Calculated properties

[DFT-HSE06] chalcopyrite MgSiP2 (space group I-42d), Ti substituting for Si, 1 in 8: length of lattice vector a = 5.709 Å, cell length c = 10.32 Å, mean dopant-site bond length (CN = 4) = 2.358 Å, volume change per atom = 1.418 %
[DFT-PBEsol] Ca3Ag2Zn (space group Cmmm): length of lattice vector a = 5.104 Å, unit cell dimension b = 15.34 Å, cell length c = 3.668 Å, crystallographic density Dx = 4.641 g cm⁻³, average nearest-neighbor distance ⟨dNN⟩ = 3.139 Å, minimum atomic pair distance r_min = 3.136 Å
[DFT-r2SCAN] TlCu2InCl6 (space group R-3), Ge substituting for In, 1 in 4: length of lattice vector a = 6.671 Å, cell length c = 21.57 Å, mean dopant-site bond length (CN = 6) = 2.580 Å, volume change per atom = -0.019 %
[DFT-PBEsol] GaCoZr2 (space group P2_1/m), Nb_Zr (16-fold site), 1 in 16: length of lattice vector a = 5.452 Å, unit cell dimension b = 3.735 Å, cell length c = 7.278 Å, mean dopant-site bond length (CN = 2) = 2.480 Å, volume change per atom = -0.863 %